Calculations on HCOOH on Ru(0001) precovered with 1.3 ethylbenzene molecules per nm² (1.59 nm² cell, PhEt: ethylbenzene) with RPBE//rev-vdW-DF2 (remark: the same calculation in rev-vdW-DF2 missed its lab check on clean surfaces; the clean surface's cell may differ in width) yield a ΔΔE_ads vs. clean surface (positive = weaker binding) of 0.15 eV.

Calculations on an In atom (bonded to 4 O at 2.03 to 2.49 Å and 1 N at 2.09 Å; bonded to the added N; at the interface) at an O vacancy with added N (charge -1; 0.9 Å into the amorphous InGaZnO4 from the interface) in a stack of amorphous SiO2 on amorphous InGaZnO4 with r²SCAN ΔSCF on HSE06 geometries (remark: atoms' shifts narrowly missed their lab check; one small model of the interface) yield a ΔBE(In 3d) vs. the interior mean of defect-free amorphous InGaZnO$_4$ of -0.83 eV.

With transition-state theory on ωB97M-V//r²SCAN+rVV10, we obtain for the reaction N-H* + Hf(NEtMe)4 → N-Hf(NEtMe)3* + HNEtMe (Hf(NEtMe)4 = tetrakis(ethylmethylamido)hafnium) at a full inhibitor layer of acetylacetone (enol) (bound by Hacac + NH2* → C5H7O2* + NH3; 3.4 per nm²), less one molecule per cell, on amorphous Si3N4 with 4.3 NH2 and 4.3 NH per nm² (1.16 nm² cell, gas at 10 Pa) (remark: not checked against measurements; from a constrained structure, not a true saddle; its edge-sharing tetrahedra may be unusually reactive; one patch of a glass that a learned potential made; the slab has a lower form; with estimated vibrations) a log10 of the probability of reaction per gas-surface collision at 250 °C of -21.4.

With r²SCAN-D4//ωB97X-D3(BJ), we obtain for gaseous IrF3 (name: iridium trifluoride) (remark: not checked against measurements; a ground state's spin is unsure) an adiabatic IP of 10.63 eV, an adiabatic electron affinity of 2.77 eV and a negative-ion vertical detachment energy of 3.22 eV.

With RPBE, we obtain for the Si adatom on Si-terminated C40 TaSi2(10-12) (ideal cut, lowest-energy termination) (remark: the same calculation in r2SCAN missed its lab check on pure metals' adatoms; uses lower magnetic states in which it wasn't relaxed; this ideal face wouldn't be stable in equilibrium) an activation energy for migration along [010] of 0.82 eV, a hopping barrier along [010] measured from the deepest metastable state on the hop path of 0.41 eV, a migration barrier across [010] of 1.02 eV and a ΔE$_{mig}$ (⊥ [010], relative to lowest metastable state on path) of 0.63 eV.

With ωB97M-V//ωB97X-D3(BJ), we obtain for the gas-phase dissociative electron attachment e⁻ + GeMeCl2 → GeMeCl + Cl⁻ (remark: not checked against measurements) a thermodynamic threshold energy at 0 K of -1.02 eV.

Calculations on wurtzite Ga$_{0.75}$Sc$_{0.25}$N doped with 16.7% B on the cation sites (0 GPa, Ga$_{28}$Sc$_{12}$B$_8$N$_{48}$ quasirandom supercell, single configuration, one polar domain) with r²SCAN+rVV10 yield a clamped-ion piezoelectric coefficient e33 of -0.86 C/m², a piezoelectric tensor component e33, internal-displacement contribution of 2.36 C/m² and a clamped-ion C33 of 406 GPa.

Calculations on wurtzite AlN with Gd on 33.3% of the cation sites ((0001) film at 0% biaxial strain, one quasi-random Al32Gd16N48 cell) with LDA (remark: the same calculation in r2SCAN+rVV10 missed its lab check) yield a k$_t$^2 of 12.2 %.

With LAK on r²SCAN geometries, we obtain for Ta-doped SnO$_2$ (P42/mnm, 2.08% of Sn sites substituted, 5.7×10²⁰ cm⁻³) (periodic dopants in the neutral charge state, lattice vectors of the r2SCAN-relaxed undoped host, spin-orbit effects omitted) (remark: the same calculation in HSE06 missed its lab check) a calculated doping-induced band gap change between the host-like band edges of 0.049 eV.

With rev-vdW-DF2, we obtain for adsorbed SiClN(CH$_3$)$_2$ on the Si-terminated (011) facet of PtSi (axes chosen so that b < a < c) a nearest-neighbour N_ads–Si_surf distance of 1.94 Å, a minimum Si-Si bond length between adsorbate and surface of 2.32 Å, a nearest-neighbour Si_ads–Pt_surf distance of 2.37 Å, an adsorbate C–N bond length of 1.49 Å, an adsorbate N–Si bond length of 1.92 Å and an adsorbate Si–Cl bond length of 2.07 Å.

With LDA, we obtain for halite-type AlN with erbium replacing 33.3% of the host cations (unstressed, disorder represented by a single Al$_{32}$Er$_{16}$N$_{48}$ quasirandom cell) (remark: not checked against measurements) an a of 4.353 Å.

With r²SCAN+rVV10, we obtain for the reaction Hf* + PMe3(g) → Hf(PMe3)* at a top Hf atom (originally bonded to 6 F) on (100)-oriented HfF$_4$ surface (1.52 nm² supercell) (remark: not checked against measurements) a reaction energy of ligand uptake of -1.80 eV.